r²SCAN predicts that Ba3 Mg1 O9 Ru2 (space group P-3m1, No. 164) has a magnitude of the Ru quadrupole coupling constant of 6.90 MHz and a highest zero-field quadrupole resonance frequency of the Ru nuclei of 2.07 MHz.